Computed values

rVV10 run on Au-In-Sn compound Au2InSn, (100) thin film, ~8 Å thick ({11-20} of the parent hexagonal lattice) (remark: doubtful) finished: density of states within about 0.2 eV of the Fermi level = 0.466 states/eV per atom
PBEsol run on WTiSiC3 (P3m1), (11-20) surface, 6.3 Å film finished: surface energy = 2.12 J/m²
PBEsol run on Ta3NbP4 (Imm2) finished: elastic Debye temperature = 475.4 K
HSE06 run on ordered Sn0.3125Ge0.375Si0.3125 (P1), neutral Ge vacancy (site 2 of 6), 32 atoms/cell finished: theoretical gap between filled and empty levels = 0.000 eV
r²SCAN+D3(BJ) run on SrRh2As2 (strontium rhodium arsenide) (P2_1/c), Y-for-Sr substitution, 1/8 substitution (remark: doubtful: it includes the strain energy of another functional's geometry) finished: substitution energy = 0.26 eV
LDA run on Y-Zn-Ga compound Y3Zn4Ga4 (C2/m), neutral Zn vacancy, 33 atoms/cell finished: density of states within about 0.4 eV of the Fermi level = 0.375 states/eV per atom
r²SCAN run on Ti5Mo3C2N2 (C2), neutral Mo vacancy (next to 1 C and 2 N), 36-atom simulation cell, with respect to the elemental phases finished: formation energy = 2.58 eV
B1WC run on Sr3SbBr3 (Pm-3m), Sn-for-Sb substitution, 1/4 substitution finished: theoretical widest gap near the Fermi level = 1.657 eV, theoretical gap between filled and empty levels = 0.000 eV
HISS run on ordered Mg0.2Cd0.8Se(100) (I-4), 19.1 Å thick layer finished: theoretical smallest direct gap = 1.753 eV
HISS run on Mg-Ag-Zn-Ga compound Mg8Ag8Zn15Ga (I-4m2) finished: density of states within about 0.4 eV of the Fermi level = 0.221 states/eV per atom
HSE06 run on CuBC4N4 (P-43m), Al-for-N substitution, 1/16 substitution finished: lattice constant a = 5.517 Å, mean distance from the doped site to its nearest neighbour = 1.884 Å, change in volume per atom = 4.212 %
PBEsol run on ordered Zr0.5Ti0.5As (R3m) finished: formation energy = -1.03 eV per atom
PBEsol run on Pb2CN2BrCl (Cm) finished: static dielectric constant = 22.6
LDA run on Ti2Al (Pnma) finished: density of states within about 0.4 eV of the Fermi level = 1.063 states/eV per atom
OFR2 run on Ru2Rh3Co5 (P3m1), Fe substituting for Co (site 5 of 5), 20% Fe finished: density of states within about 0.4 eV of the Fermi level = 1.160 states/eV per atom, spin polarisation near the Fermi level = -14.00 %, net spin moment of the cell = 9.934 μB, largest spin moment on one atom = 2.585 μB
r²SCAN run on AgZn2AlTe4 (silver zinc aluminum telluride) (I-42m), In-for-Al substitution, 1/4 substitution finished: substitution energy = 0.34 eV
HSE06 run on Li3LaAt6 (C2), neutral La-on-Li antisite defect (site 2 of 3), 30 atoms/cell finished: theoretical widest gap near the Fermi level = 2.209 eV, theoretical gap between filled and empty levels = 0.302 eV, net spin moment of the cell = 2 μB, largest spin moment on one atom = 0.559 μB
MS0 run on KAg2PSe4(100) (I-42m), 13.7 Å thick layer finished: electron affinity = 3.50 eV
PBEsol run on CaTa2O6 (calcium tantalum oxide) (C2/m), (010) facet, 5.7 Å thick layer finished: electron affinity = 2.61 eV
PBEsol run on Mn-Au compound MnAu2 (Pnma) finished: lattice constant a = 5.666 Å, lattice constant b = 3.983 Å, lattice constant c = 8.518 Å
PBEsol run on Li4CuNCl2 (Immm) finished: theoretical band gap = 1.10 eV
HISS+SOC run on AuNiSb (gold nickel antimonide) (F-43m), (110) facet, 8.5 Å thick layer finished: theoretical band gap = 0.00 eV
PBEsol run on SmSF (P4/nmm) finished: magnetic moment = 1.67 μB per atom
PBEsol run on MgZrSb (magnesium zirconium antimonide) (P4/nmm) finished: volume = 22.7 Å³ per atom
PBEsol run on La3Ni3Ge2 (lanthanum nickel germanide), (001) thin film, around 8 Å in thickness, indices relative to the ordered structure's axes finished: work function = 3.47 eV
N12-SX run on InAlTe3 (indium aluminum telluride) (Cc), (010) facet, 6.4 Å thick layer finished: electron affinity = 3.92 eV
LDA run on Sc-Pd-Zn compound ScPd5Zn4 (P4/mmm), (101) facet, 9.3 Å thick layer finished: work function = 4.13 eV
optB88-vdW run on Ca4TiN4 (P-1), Bi substituting for Ti, 1 in 4 (remark: doubtful: it includes the strain energy of another functional's geometry) finished: substitution energy = 6.98 eV
PBEsol+SOC run on beta-SO3, Pt-for-S substitution, x_Pt = 12.5% finished: net spin moment of the cell = 1.936 μB, largest spin moment on one atom = 0.551 μB, largest orbital moment on one atom, in size = 0.030 μB
PBEsol run on Zr-Ti-Sn compound ZrTiSn (I4/mmm) finished: density of states within about 0.2 eV of the Fermi level = 1.029 states/eV per atom, spin polarisation near the Fermi level = -7.85 %, largest spin moment on one atom = 0.216 μB
r²SCAN+rVV10 run on Ba3Nb2TiO9 (barium niobium titanium oxide) (P-3m1), neutral Ba vacancy (site 1 of 2), 30 atoms/cell finished: density of states within about 0.4 eV of the Fermi level = 0.181 states/eV per atom
HISS run on Fe-Ni compound Fe4Ni5 (I4/mmm), (100) facet, 3.8 Å thick layer finished: theoretical band gap = 0.00 eV